Relaxed structures from a DFT study of these cases:
- the reaction Sn(acnac)* + F* + Hacnac(g) → Sn(acnac)2* + HF(g) (acnac = 4-iminopent-2-en-2-olate) at a top Sn atom (originally bonded to 6 F) on SnF4(001)
- the reaction Sn(acnac)2* + 2 F* → Sn vacancy + SnF2(acnac)2(g) (acnac = 4-iminopent-2-en-2-olate) at a top Sn atom (originally bonded to 6 F) on SnF4(001)
- the reaction Sn* + 4 F* → Sn vacancy + SnF4(g) at a top Sn atom (originally bonded to 6 F) on SnF4(001)
- the reaction Sn* + 4 F* + 2 Hacnac(g) → Sn vacancy + SnF2(acnac)2(g) + 2 HF(g) (acnac = 4-iminopent-2-en-2-olate) at a top Sn atom (originally bonded to 6 F) on SnF4(001)
- the etch reaction SnF4(s) + 2 Hacnac(g) → SnF2(acnac)2(g) + 2 HF(g) (acnac = 4-iminopent-2-en-2-olate) of bulk SnF4 (I4/mmm)
- a top Sn atom (originally bonded to 6 F) carrying 1 acnac (the surface has 1 F fewer; acnac = 4-iminopent-2-en-2-olate) on SnF4(001)
- a top Sn atom (originally bonded to 6 F) carrying 2 acnac (the surface has 2 F fewer; acnac = 4-iminopent-2-en-2-olate) on SnF4(001)

They can include metastable forms and reference structures, such as a clean host or a free molecule. Learned potentials proposed many of the starting structures, and made any amorphous part.

A slab (C10F118H16N2O2Sn30), relaxed in r2SCAN+rVV10 with the first 40 atoms held:
178
Lattice="12.8433 0 0 0.0001 12.8432 0 0 0 30" pbc="T T F"
F 6.421 -0.001 6
F 2.568 1.284 6
F 11.558 2.568 6
F 7.705 3.852 6
F 3.853 5.136 6
F 0 6.421 6
F 8.99 7.705 6
F 5.137 8.99 6
F 1.284 10.274 6
F 10.274 11.558 6
Sn 6.421 -0.001 7.871
F 4.495 0.642 7.851
F 10.916 0.641 7.852
Sn 2.568 1.284 7.872
F 0.641 1.926 7.852
F 7.064 1.926 7.851
Sn 11.558 2.568 7.872
F 3.21 3.21 7.852
F 9.632 3.211 7.852
Sn 7.705 3.852 7.872
F 5.779 4.495 7.852
F 12.201 4.494 7.852
Sn 3.852 5.137 7.872
F 1.926 5.779 7.852
F 8.348 5.779 7.852
Sn -0.001 6.421 7.871
F 4.495 7.063 7.851
F 10.916 7.063 7.852
Sn 8.99 7.705 7.872
F 0.642 8.347 7.852
F 7.063 8.348 7.852
Sn 5.137 8.989 7.872
F 3.21 9.632 7.852
F 9.633 9.632 7.852
Sn 1.284 10.274 7.872
F 5.779 10.916 7.852
F 12.201 10.916 7.852
Sn 10.274 11.558 7.872
F 1.927 12.2 7.852
F 8.348 12.2 7.852
F 0 -0.001 9.819
F 6.421 -0.001 9.759
F 2.577 1.282 9.762
F 8.984 1.276 9.813
F 5.141 2.561 9.824
F 11.558 2.565 9.761
F 1.285 3.85 9.817
F 7.705 3.843 9.762
F 3.854 5.138 9.761
F 10.274 5.136 9.809
F -0.001 6.421 9.761
F 6.421 6.421 9.815
F 2.569 7.706 9.809
F 8.988 7.705 9.761
F 5.137 8.999 9.762
F 11.558 8.992 9.817
F 1.285 10.277 9.761
F 7.702 10.281 9.824
F 3.859 11.566 9.813
F 10.265 11.559 9.762
Sn 0 -0.001 11.71
F 4.542 0.63 11.742
F 10.914 0.628 11.7
Sn 8.994 1.283 11.702
F 0.659 1.922 11.707
F 7.048 1.873 11.733
Sn 5.137 2.573 11.714
F 3.216 3.218 11.702
F 9.635 3.208 11.695
Sn 1.286 3.852 11.707
F 5.789 4.494 11.695
F 12.203 4.494 11.7
Sn 10.275 5.135 11.699
F 1.933 5.779 11.699
F 8.344 5.767 11.703
Sn 6.421 6.421 11.706
F 4.498 7.075 11.704
F 10.909 7.063 11.699
Sn 2.568 7.707 11.699
F 0.64 8.348 11.7
F 7.054 8.348 11.695
Sn 11.557 8.99 11.707
F 3.207 9.634 11.695
F 9.627 9.624 11.702
Sn 7.705 10.269 11.714
F 12.184 10.92 11.707
F 5.794 10.969 11.733
Sn 3.848 11.559 11.702
F 1.929 12.214 11.701
F 8.301 12.213 11.741
F 0 -0.001 13.598
F 8.999 1.282 13.587
F 11.613 2.547 13.629
F 5.156 2.583 13.602
F 7.685 3.784 13.635
F 1.304 3.875 13.595
F 10.279 5.128 13.588
F 3.906 5.166 13.64
F 0 6.421 13.639
F 6.421 6.421 13.596
F 2.564 7.714 13.587
F 8.936 7.677 13.64
F 11.539 8.967 13.595
F 5.157 9.059 13.636
F 1.23 10.295 13.629
F 7.686 10.259 13.602
F 3.843 11.56 13.587
F 2.649 1.322 13.661
F 10.193 11.519 13.661
Sn 2.787 1.277 15.547
Sn 11.65 2.498 15.518
F 9.689 3.149 15.539
Sn 7.698 3.657 15.521
Sn 3.916 5.229 15.525
F 8.313 5.663 15.54
F 1.95 5.811 15.55
Sn -0.001 6.421 15.525
F 10.892 7.031 15.549
F 4.528 7.179 15.54
Sn 8.926 7.613 15.525
Sn 5.144 9.185 15.522
F 3.153 9.693 15.541
Sn 1.193 10.343 15.518
Sn 10.056 11.564 15.547
F 4.658 0.583 15.553
F 10.899 0.605 15.561
F 7.087 1.759 15.605
F 0.752 1.918 15.557
F 3.286 3.278 15.62
F 5.822 4.491 15.648
F 12.23 4.468 15.581
F 0.613 8.373 15.58
F 7.02 8.351 15.649
F 9.557 9.564 15.621
F 12.091 10.923 15.556
F 5.757 11.083 15.608
F 1.944 12.237 15.563
F 8.185 12.258 15.553
Sn 6.422 12.841 16.968
F 2.588 1.31 17.42
F 11.591 2.494 17.403
F 7.862 3.741 17.413
F 3.866 5.322 17.405
F -0.001 6.422 17.403
F 8.976 7.518 17.405
F 4.982 9.102 17.415
F 1.25 10.346 17.403
F 10.256 11.532 17.42
O 5.55 1.816 17.691
O 7.296 11.025 17.694
H 8.179 1.823 17.888
H 4.668 11.019 17.894
N 8.024 0.831 18.041
N 4.821 12.012 18.043
C 5.135 1.947 18.909
H 4.553 3.984 18.911
H 8.357 8.878 18.936
C 7.718 10.896 18.91
C 8.484 0.381 19.196
C 4.364 12.464 19.199
H 6.233 3.715 19.309
H 6.656 9.096 19.274
H 10.311 1.402 19.5
C 5.225 3.327 19.465
C 7.645 9.515 19.465
H 2.569 11.38 19.486
C 4.596 0.919 19.669
C 8.253 11.927 19.669
C 9.336 1.322 19.989
H 8.901 2.322 20.007
C 3.524 11.52 20.001
H 3.999 10.539 20.068
H 4.966 3.356 20.522
H 7.87 9.494 20.529
H 4.23 1.163 20.655
H 8.621 11.685 20.655
H 9.483 0.966 21.006
H 3.333 11.904 21

A slab (C10F118H16N2O2Sn30), relaxed in r2SCAN+rVV10 with the first 40 atoms held:
178
Lattice="12.8433 0 0 0.0001 12.8432 0 0 0 30" pbc="T T F"
F 6.421 -0.001 6
F 2.568 1.284 6
F 11.558 2.568 6
F 7.705 3.852 6
F 3.853 5.136 6
F 0 6.421 6
F 8.99 7.705 6
F 5.137 8.99 6
F 1.284 10.274 6
F 10.274 11.558 6
Sn 6.421 -0.001 7.871
F 4.495 0.642 7.851
F 10.916 0.641 7.852
Sn 2.568 1.284 7.872
F 0.641 1.926 7.852
F 7.064 1.926 7.851
Sn 11.558 2.568 7.872
F 3.21 3.21 7.852
F 9.632 3.211 7.852
Sn 7.705 3.852 7.872
F 5.779 4.495 7.852
F 12.201 4.494 7.852
Sn 3.852 5.137 7.872
F 1.926 5.779 7.852
F 8.348 5.779 7.852
Sn -0.001 6.421 7.871
F 4.495 7.063 7.851
F 10.916 7.063 7.852
Sn 8.99 7.705 7.872
F 0.642 8.347 7.852
F 7.063 8.348 7.852
Sn 5.137 8.989 7.872
F 3.21 9.632 7.852
F 9.633 9.632 7.852
Sn 1.284 10.274 7.872
F 5.779 10.916 7.852
F 12.201 10.916 7.852
Sn 10.274 11.558 7.872
F 1.927 12.2 7.852
F 8.348 12.2 7.852
F 0 -0.001 9.812
F 6.421 -0.001 9.759
F 2.577 1.282 9.762
F 8.982 1.281 9.811
F 5.145 2.563 9.822
F 11.557 2.565 9.761
F 7.705 3.844 9.762
F 1.284 3.851 9.814
F 3.856 5.139 9.761
F 10.272 5.136 9.81
F 0 6.421 9.761
F 6.422 6.421 9.814
F 2.571 7.706 9.809
F 8.987 7.703 9.761
F 5.137 8.998 9.762
F 11.559 8.991 9.814
F 1.285 10.277 9.761
F 7.698 10.278 9.822
F 3.861 11.561 9.811
F 10.265 11.56 9.762
Sn 0 -0.001 11.702
F 4.537 0.63 11.733
F 10.915 0.628 11.695
Sn 8.994 1.284 11.699
F 0.656 1.923 11.703
F 7.046 1.868 11.737
Sn 5.136 2.572 11.711
F 3.214 3.219 11.692
F 9.638 3.207 11.697
Sn 1.286 3.852 11.705
F 5.79 4.492 11.7
F 12.203 4.493 11.698
Sn 10.276 5.135 11.7
F 1.928 5.781 11.699
F 8.346 5.767 11.708
Sn 6.422 6.421 11.704
F 4.497 7.075 11.708
F 10.915 7.061 11.699
Sn 2.567 7.706 11.699
F 0.64 8.348 11.698
F 7.053 8.35 11.7
Sn 11.558 8.989 11.705
F 3.205 9.635 11.697
F 9.629 9.623 11.692
Sn 7.707 10.269 11.711
F 12.188 10.919 11.702
F 5.797 10.974 11.737
Sn 3.849 11.558 11.699
F 1.928 12.213 11.695
F 8.306 12.212 11.732
F 0 -0.001 13.591
F 2.636 1.343 13.648
F 9.013 1.264 13.584
F 11.619 2.549 13.635
F 5.135 2.569 13.6
F 7.694 3.755 13.635
F 1.298 3.87 13.594
F 3.874 5.146 13.631
F 10.289 5.125 13.588
F 0.001 6.421 13.649
F 6.421 6.421 13.592
F 2.554 7.717 13.588
F 8.969 7.695 13.631
F 11.546 8.971 13.593
F 5.149 9.088 13.636
F 1.225 10.293 13.635
F 7.708 10.273 13.599
F 10.209 11.498 13.647
F 3.831 11.577 13.584
F 10.916 0.59 15.539
Sn 2.757 1.306 15.534
F 7.051 1.725 15.541
Sn 11.632 2.499 15.523
Sn 7.68 3.622 15.522
Sn 3.922 5.252 15.515
F 8.316 5.652 15.49
Sn 0 6.421 15.535
F 4.527 7.19 15.49
Sn 8.922 7.59 15.514
Sn 5.163 9.219 15.523
Sn 1.211 10.342 15.522
F 5.792 11.117 15.543
Sn 10.086 11.536 15.532
F 1.927 12.252 15.541
F 4.61 0.576 15.605
F 0.751 1.932 15.583
F 9.679 3.13 15.558
F 5.8 4.47 15.595
F 12.224 4.465 15.597
F 1.948 5.81 15.562
F 10.896 7.032 15.56
F 0.62 8.376 15.596
F 7.044 8.372 15.595
F 3.164 9.712 15.559
F 12.092 10.909 15.583
F 8.233 12.263 15.605
F 3.258 3.285 15.66
F 9.586 9.556 15.659
Sn 6.417 12.842 16.963
F 2.596 1.205 17.427
F 11.591 2.465 17.408
F 7.783 3.814 17.393
F 3.901 5.349 17.395
F 0 6.421 17.413
F 8.945 7.493 17.394
F 5.063 9.027 17.394
F 1.251 10.375 17.408
F 10.246 11.638 17.425
O 5.54 1.811 17.685
O 7.299 11.03 17.688
H 8.943 0.244 17.873
H 3.898 12.603 17.884
N 8.069 0.736 18.03
N 4.771 12.106 18.037
C 5.706 2.23 18.898
H 4.484 3.96 18.892
H 8.278 8.826 18.929
C 7.132 10.605 18.898
C 8.012 1.396 19.173
H 9.202 10.28 19.236
C 4.832 11.452 19.184
H 3.641 2.485 19.308
C 8.251 9.787 19.446
C 4.577 3.029 19.453
H 2.933 10.585 19.508
H 9.806 2.419 19.608
C 6.851 2.019 19.651
C 5.99 10.822 19.656
H 9.945 0.671 19.781
H 3.006 12.289 19.94
C 9.284 1.522 19.951
C 3.563 11.352 19.969
H 4.722 3.259 20.507
H 8.138 9.613 20.514
H 6.898 2.47 20.631
H 5.946 10.369 20.635
H 9.085 1.629 21.016
H 3.754 11.068 21.002

A slab (C10F118H16N2O2Sn30), relaxed in r2SCAN+rVV10 with the first 40 atoms held:
178
Lattice="12.8433 0 0 0.0001 12.8432 0 0 0 30" pbc="T T F"
F 6.421 -0.001 6
F 2.568 1.284 6
F 11.558 2.568 6
F 7.705 3.852 6
F 3.853 5.136 6
F 0 6.421 6
F 8.99 7.705 6
F 5.137 8.99 6
F 1.284 10.274 6
F 10.274 11.558 6
Sn 6.421 -0.001 7.871
F 4.495 0.642 7.851
F 10.916 0.641 7.852
Sn 2.568 1.284 7.872
F 0.641 1.926 7.852
F 7.064 1.926 7.851
Sn 11.558 2.568 7.872
F 3.21 3.21 7.852
F 9.632 3.211 7.852
Sn 7.705 3.852 7.872
F 5.779 4.495 7.852
F 12.201 4.494 7.852
Sn 3.852 5.137 7.872
F 1.926 5.779 7.852
F 8.348 5.779 7.852
Sn -0.001 6.421 7.871
F 4.495 7.063 7.851
F 10.916 7.063 7.852
Sn 8.99 7.705 7.872
F 0.642 8.347 7.852
F 7.063 8.348 7.852
Sn 5.137 8.989 7.872
F 3.21 9.632 7.852
F 9.633 9.632 7.852
Sn 1.284 10.274 7.872
F 5.779 10.916 7.852
F 12.201 10.916 7.852
Sn 10.274 11.558 7.872
F 1.927 12.2 7.852
F 8.348 12.2 7.852
F 2.569 1.277 9.762
F 8.974 1.272 9.835
F 5.143 2.558 9.823
F 11.554 2.561 9.761
F 1.282 3.844 9.797
F 7.706 3.85 9.762
F 3.857 5.14 9.761
F 10.273 5.14 9.779
F 0 6.424 9.761
F 6.425 6.43 9.788
F 2.575 7.713 9.802
F 8.99 7.714 9.762
F 5.142 8.997 9.761
F 11.554 8.999 9.803
F 1.284 10.272 9.762
F 10.269 11.558 9.761
F 6.419 12.841 9.759
F 12.839 12.835 9.821
F 7.704 10.29 9.862
F 3.857 11.563 9.85
Sn 12.836 0.001 11.711
F 10.894 0.593 11.709
Sn 8.989 1.291 11.725
F 0.617 1.929 11.697
F 7.04 1.871 11.743
Sn 5.132 2.574 11.713
F 3.2 3.195 11.677
F 9.652 3.209 11.671
Sn 1.284 3.849 11.687
F 5.786 4.501 11.678
F 12.2 4.487 11.675
Sn 10.277 5.135 11.669
F 1.93 5.778 11.668
F 8.359 5.801 11.677
Sn 6.426 6.423 11.677
F 4.506 7.088 11.703
F 10.925 7.061 11.674
Sn 2.57 7.704 11.692
F 0.648 8.357 11.69
F 7.039 8.361 11.707
Sn 11.559 8.988 11.692
F 3.245 9.619 11.713
F 9.644 9.669 11.723
F 12.19 10.912 11.73
Sn 3.843 11.561 11.74
F 1.909 12.181 11.713
F 4.532 0.631 11.754
Sn 7.704 10.277 11.753
F 5.791 10.969 11.771
F 8.304 12.217 11.78
F 7.755 3.846 13.536
F 2.506 1.278 13.606
F 8.998 1.299 13.609
F 11.529 2.497 13.634
F 5.123 2.595 13.598
F 1.274 3.873 13.575
F 3.837 5.112 13.558
F 10.314 5.152 13.557
F 0.058 6.404 13.601
F 6.425 6.452 13.565
F 2.583 7.697 13.582
F 9.002 7.767 13.566
F 11.566 8.964 13.582
F 7.685 10.27 13.644
F 3.837 11.567 13.626
F 12.791 12.798 13.598
F 1.377 10.204 13.664
F 5.19 9.154 13.787
F 10.081 11.543 13.853
Sn 7.738 3.741 15.436
Sn 3.897 5.103 15.446
F 8.362 5.709 15.352
F 4.485 7.051 15.401
Sn 9.031 7.591 15.443
Sn 2.632 1.228 15.506
F 0.645 1.857 15.457
Sn 11.593 2.491 15.524
F 12.257 4.433 15.533
F 5.819 4.503 15.466
Sn 0.044 6.359 15.488
F 10.97 7.015 15.459
F 12.209 10.828 15.462
F 4.42 0.601 15.649
F 7.182 1.912 15.566
F 3.166 3.231 15.552
F 9.723 3.255 15.573
F 1.972 5.767 15.565
F 0.697 8.294 15.575
F 7.114 8.253 15.638
Sn 1.305 10.236 15.55
F 1.847 12.165 15.6
F 10.837 0.584 15.69
Sn 5.177 8.939 15.659
F 9.69 9.5 15.721
Sn 10.28 11.465 15.725
F 3.271 9.646 15.75
F 5.98 10.686 16.26
F 8.382 11.847 16.32
H 6.723 1.083 16.988
H 5.17 2.703 17.089
F 7.758 4.007 17.319
F 3.954 5.193 17.33
F 9.08 7.379 17.318
F 2.334 1.358 17.382
F 11.637 2.512 17.407
F 12.823 6.376 17.368
F 1.233 10.222 17.436
F 5.16 8.495 17.509
F 10.721 11.36 17.561
N 6.319 0.503 17.726
Sn 7.031 11.473 17.984
C 5.073 2.495 18.152
H 7.105 8.816 18.158
C 5.315 1.045 18.395
H 4.092 2.807 18.496
N 7.688 9.587 18.465
H 5.845 3.081 18.656
O 5.435 11.04 19.183
O 8.488 12.243 19.186
C 4.474 0.365 19.293
H 7.804 7.257 19.464
C 8.495 9.301 19.479
H 2.854 10.547 19.646
C 4.499 11.859 19.571
H 3.651 0.936 19.695
H 10.967 0.059 19.818
H 9.524 7.465 19.791
C 9.328 11.598 19.937
C 8.534 7.887 19.966
C 9.316 10.231 20.132
C 3.4 11.201 20.332
C 10.334 12.473 20.599
H 2.707 11.926 20.752
H 10.013 9.829 20.854
H 8.351 7.878 21.042
H 9.833 0.461 21.098
H 3.815 10.57 21.119
H 10.954 11.927 21.306

A slab (C10F118H16N2O2Sn30), relaxed in r2SCAN+rVV10 with the first 40 atoms held:
178
Lattice="12.8433 0 0 0.0001 12.8432 0 0 0 30" pbc="T T F"
F 6.421 -0.001 6
F 2.568 1.284 6
F 11.558 2.568 6
F 7.705 3.852 6
F 3.853 5.136 6
F 0 6.421 6
F 8.99 7.705 6
F 5.137 8.99 6
F 1.284 10.274 6
F 10.274 11.558 6
Sn 6.421 -0.001 7.871
F 4.495 0.642 7.851
F 10.916 0.641 7.852
Sn 2.568 1.284 7.872
F 0.641 1.926 7.852
F 7.064 1.926 7.851
Sn 11.558 2.568 7.872
F 3.21 3.21 7.852
F 9.632 3.211 7.852
Sn 7.705 3.852 7.872
F 5.779 4.495 7.852
F 12.201 4.494 7.852
Sn 3.852 5.137 7.872
F 1.926 5.779 7.852
F 8.348 5.779 7.852
Sn -0.001 6.421 7.871
F 4.495 7.063 7.851
F 10.916 7.063 7.852
Sn 8.99 7.705 7.872
F 0.642 8.347 7.852
F 7.063 8.348 7.852
Sn 5.137 8.989 7.872
F 3.21 9.632 7.852
F 9.633 9.632 7.852
Sn 1.284 10.274 7.872
F 5.779 10.916 7.852
F 12.201 10.916 7.852
Sn 10.274 11.558 7.872
F 1.927 12.2 7.852
F 8.348 12.2 7.852
F 2.576 1.282 9.762
F 8.985 1.273 9.808
F 5.136 2.562 9.812
F 11.56 2.565 9.761
F 7.704 3.845 9.762
F 1.287 3.851 9.813
F 3.855 5.139 9.761
F 10.275 5.139 9.803
F 0 6.422 9.761
F 6.417 6.427 9.818
F 2.574 7.708 9.824
F 8.986 7.707 9.761
F 5.138 8.999 9.761
F 11.56 8.991 9.809
F 1.285 10.276 9.761
F 7.697 10.281 9.826
F 3.861 11.561 9.829
F 10.265 11.557 9.762
F 6.42 12.842 9.759
F 12.84 12.841 9.811
Sn 12.842 0 11.701
F 4.546 0.628 11.738
F 10.911 0.628 11.696
Sn 8.993 1.284 11.697
F 0.652 1.924 11.7
F 7.049 1.879 11.718
Sn 5.136 2.573 11.701
F 3.214 3.216 11.701
F 9.644 3.205 11.678
Sn 1.285 3.853 11.703
F 5.78 4.498 11.689
F 12.203 4.497 11.695
Sn 10.274 5.135 11.693
F 1.933 5.779 11.7
F 8.349 5.778 11.691
Sn 6.421 6.422 11.708
F 4.502 7.087 11.724
F 10.915 7.06 11.698
Sn 2.569 7.707 11.714
F 0.641 8.348 11.702
F 7.037 8.354 11.711
Sn 11.558 8.988 11.699
F 3.221 9.629 11.713
F 9.627 9.618 11.694
Sn 7.706 10.27 11.715
F 12.192 10.917 11.707
Sn 3.848 11.558 11.718
F 1.925 12.208 11.697
F 8.292 12.218 11.738
F 5.791 10.96 11.755
F 12.84 0.004 13.589
F 2.634 1.304 13.635
F 8.985 1.295 13.584
F 5.168 2.583 13.588
F 11.587 2.552 13.614
F 7.73 3.814 13.572
F 1.293 3.869 13.592
F 10.281 5.121 13.583
F 3.875 5.175 13.639
F 0.012 6.408 13.647
F 6.424 6.413 13.598
F 2.554 7.71 13.603
F 8.94 7.66 13.638
F 11.543 8.964 13.587
F 1.276 10.28 13.634
F 7.707 10.255 13.601
F 10.189 11.539 13.62
F 3.834 11.577 13.603
F 5.129 9.102 13.756
Sn 2.774 1.262 15.521
F 0.742 1.909 15.521
Sn 11.653 2.497 15.501
Sn 7.715 3.68 15.457
Sn 3.915 5.218 15.526
Sn -0.001 6.415 15.533
F 10.891 7.024 15.548
Sn 8.928 7.624 15.525
Sn 1.188 10.334 15.52
F 12.091 10.931 15.475
Sn 10.07 11.557 15.508
F 4.637 0.584 15.554
F 10.877 0.613 15.552
F 7.067 1.818 15.616
F 9.691 3.162 15.572
F 3.292 3.256 15.579
F 5.826 4.481 15.571
F 12.23 4.463 15.578
F 8.33 5.665 15.55
F 1.951 5.795 15.605
F 4.505 7.158 15.57
F 0.618 8.361 15.573
F 7.031 8.359 15.645
Sn 5.138 9.191 15.644
F 9.579 9.56 15.589
F 5.819 11.096 15.634
F 1.922 12.229 15.579
F 8.186 12.189 15.558
F 3.148 9.703 15.661
Sn 6.39 12.706 17.018
F 2.55 1.343 17.393
F 11.608 2.486 17.386
F 7.724 3.72 17.37
F 3.951 5.171 17.412
F 12.826 6.418 17.411
F 8.977 7.552 17.407
F 1.096 10.338 17.402
F 10.305 11.49 17.379
F 5.057 8.924 17.504
H 8.404 1.634 17.66
H 5.934 2.502 17.651
O 7.171 10.959 17.827
O 4.677 11.84 17.82
N 8.139 0.693 17.929
N 5.541 1.606 17.917
H 8.17 8.796 19.021
H 2.529 10.804 18.999
C 7.706 10.858 19.009
C 4.2 12.097 19.003
C 8.687 0.273 19.05
C 4.875 1.621 19.053
H 10.714 0.748 19.361
H 9.667 2.168 19.369
H 3.636 3.295 19.387
H 5.351 3.697 19.39
C 4.331 0.468 19.646
H 6.556 9.172 19.578
C 7.594 9.505 19.619
H 4.008 10.062 19.566
C 3.42 10.981 19.605
C 8.382 11.879 19.645
C 9.739 1.127 19.682
C 4.624 2.947 19.699
H 3.852 0.583 20.608
H 7.961 9.492 20.643
H 3.122 11.201 20.628
H 8.835 11.662 20.601
H 9.696 1.06 20.769
H 4.62 2.856 20.784

A molecule (C10F2H16N2O2Sn), relaxed in r2SCAN+rVV10:
33
C10F2H16N2O2Sn
Sn -1.013 0.142 0.651
F -2.879 0.277 0.115
F -1.311 0.31 2.567
O 1.011 -0.265 1.031
C 1.55 -1.386 1.348
C 2.985 -1.282 1.766
C 0.926 -2.628 1.322
C -0.401 -2.884 0.936
C -0.884 -4.304 0.983
N -1.247 -1.949 0.562
H 3.422 -2.249 2.005
H 3.053 -0.626 2.636
H 3.558 -0.81 0.966
H 1.52 -3.482 1.613
H -1.219 -4.534 1.998
H -1.723 -4.46 0.306
H -0.086 -5.001 0.732
H -2.174 -2.272 0.318
O -0.457 0.19 -1.372
C -0.315 1.213 -2.133
C -0.137 0.883 -3.583
C -0.304 2.54 -1.72
C -0.44 3.002 -0.4
C -0.407 4.484 -0.166
N -0.619 2.212 0.636
H 0.713 0.206 -3.695
H -1.02 0.345 -3.934
H 0.018 1.766 -4.198
H -0.166 3.291 -2.485
H -1.411 4.89 -0.311
H -0.091 4.719 0.85
H 0.257 4.981 -0.872
H -0.711 2.678 1.529

A molecule (C10F2H16N2O2Sn), relaxed in r2SCAN+rVV10:
33
C10F2H16N2O2Sn
Sn 0.001 -0.001 -0.002
F 1.395 1.347 0.203
F -1.393 -1.349 -0.208
O 0.182 -0.492 2.007
C 0.967 -1.383 2.506
C 0.871 -1.508 3.997
C 1.85 -2.191 1.806
C 2.084 -2.219 0.414
C 3.098 -3.209 -0.082
N 1.473 -1.451 -0.455
H -0.161 -1.736 4.269
H 1.53 -2.275 4.395
H 1.117 -0.546 4.45
H 2.434 -2.885 2.394
H 2.753 -4.224 0.123
H 3.271 -3.108 -1.152
H 4.044 -3.075 0.444
H 1.75 -1.588 -1.418
O -0.181 0.495 -2.011
C -0.961 1.391 -2.507
C -0.863 1.521 -3.996
C -1.841 2.2 -1.804
C -2.078 2.222 -0.413
C -3.109 3.195 0.083
N -1.47 1.45 0.454
H -1.121 0.565 -4.455
H -1.512 2.299 -4.391
H 0.172 1.738 -4.267
H -2.42 2.9 -2.39
H -4.089 2.931 -0.318
H -3.167 3.202 1.171
H -2.876 4.201 -0.266
H -1.748 1.582 1.417
